Computed values

epsilon-cobalt monosilicide, neutral B_i, Si-rich case, periodic cell with 32 atoms by DFT (r2SCAN) -> defect formation enthalpy ΔH_f 3.36 eV
MgLa4OS6 [#186], neutral V_S (5-fold site), 24-site supercell, all Δμ = 0 relative to the elemental phases by PBE+D3 (remark: doubtful: it includes the strain energy of another functional's geometry) -> defect formation enthalpy ΔH_f 4.39 eV
SnHgNP [#156], neutral Sn_i, 36-site supercell, all Δμ = 0 relative to the elemental phases by DFT (PBE) (remark: doubtful) -> defect formation enthalpy ΔH_f 0.07 eV
Ge3SiO8 [#5], neutral V_O (site 3 of 4), 24-site supercell, all Δμ = 0 relative to the elemental phases by DFT (PBEsol) -> defect formation enthalpy ΔH_f 3.95 eV
CaF2-type platinum dialuminide, neutral V_Pt, Pt-rich case, periodic cell with 24 atoms by DFT (PBEsol) -> defect formation enthalpy ΔH_f 3.70 eV
Pb3SSe2 [#71], neutral V_Se, 30-site supercell, all Δμ = 0 relative to the elemental phases by PET-OMAD-S (machine-learned potential) -> defect formation enthalpy ΔH_f 2.20 eV
Se (elemental selenium) [#152], neutral V_Se, 27-site supercell, all Δμ = 0 relative to the elemental phases by SCAN (remark: doubtful: it includes the strain energy of another functional's geometry) -> defect formation enthalpy ΔH_f 1.00 eV
Al3Ni2Ti [#164], neutral Al_Ni, 24-site supercell, all Δμ = 0 relative to the elemental phases by LAK (remark: doubtful: it includes the strain energy of another functional's geometry) -> defect formation enthalpy ΔH_f 0.38 eV
PdKCsBr4 [#47], neutral V_Br, 28-site supercell, all Δμ = 0 relative to the elemental phases by PET-OMat-S+D3(BJ) (machine-learned potential) -> defect formation enthalpy ΔH_f 2.40 eV
Cd2SSe [P-4m2], neutral S vacancy, under +3% of biaxial strain in the (001) plane, 32-atom cell, from the pure elements by PET-OMat-S (machine-learned potential) -> defect formation enthalpy ΔH_f 2.71 eV
alpha-Ga2O3 [R-3c], neutral O vacancy, 40-atom cell, Ga-rich by RPBE (remark: doubtful: it includes the strain energy of another functional's geometry) -> defect formation enthalpy ΔH_f 1.34 eV
wurtzite indium(III) nitride [#186], neutral O_i, N-rich case, periodic cell with 36 atoms by vdW-DF-cx (remark: doubtful: it includes the strain energy of another functional's geometry) -> defect formation enthalpy ΔH_f 0.94 eV
AlGaSb2 [#156], neutral V_Sb (site 1 of 6), 36-site supercell, all Δμ = 0 relative to the elemental phases by DFT (PBE) (remark: doubtful: it includes the strain energy of another functional's geometry) -> defect formation enthalpy ΔH_f 1.80 eV
zinc-blende AlAs [F-43m], neutral As vacancy, 54-atom cell, As-rich by SCAN (remark: doubtful: it includes the strain energy of another functional's geometry) -> defect formation enthalpy ΔH_f 4.58 eV
AuAgK4Sb2 [#12], neutral Sb_Au, 32-site supercell, all Δμ = 0 relative to the elemental phases by MACE-MPA-0 (machine-learned potential) -> defect formation enthalpy ΔH_f 0.90 eV
Al2Mo3TiC2 [#156], neutral V_Ti, 32-site supercell, all Δμ = 0 relative to the elemental phases by PET-OMat-S (machine-learned potential) -> defect formation enthalpy ΔH_f 3.97 eV
AlGa5As6 [#156], neutral Al_i, 36-site supercell, all Δμ = 0 relative to the elemental phases by PBE+D3(BJ) (remark: doubtful: it includes the strain energy of another functional's geometry) -> defect formation enthalpy ΔH_f 1.75 eV
Zr3GeO8 [I-42m], neutral Zr vacancy (4-fold site), 24-atom cell, from the pure elements by DFT (PBEsol) -> defect formation enthalpy ΔH_f 16.79 eV
4H-carborundum, neutral C_i, Si-rich case, periodic cell with 72 atoms by r2SCAN+rVV10 (remark: doubtful: it includes the strain energy of another functional's geometry) -> defect formation enthalpy ΔH_f 7.33 eV
AlInS3 [#161], neutral V_Al, 30-site supercell, all Δμ = 0 relative to the elemental phases by DFT (r2SCAN) -> defect formation enthalpy ΔH_f 6.40 eV
NiO (nickel monoxide) [#131], neutral V_O, O-rich case, periodic cell with 32 atoms by DFT (LDA) (remark: doubtful: it includes the strain energy of another functional's geometry) -> defect formation enthalpy ΔH_f 4.27 eV
RuScP [#189], neutral V_P (next to 3 Ru and 6 Sc), 27-site supercell, all Δμ = 0 relative to the elemental phases by DFT (PBE) -> defect formation enthalpy ΔH_f 4.48 eV
NiCoV2Si2 [#115], neutral Co_i, 24-site supercell, all Δμ = 0 relative to the elemental phases by DFT (PBE) -> defect formation enthalpy ΔH_f 0.24 eV
HfZr5N6 [P2/m], neutral N vacancy (site 4 of 4), 24-atom cell, from the pure elements by DFT (PBEsol) -> defect formation enthalpy ΔH_f 3.39 eV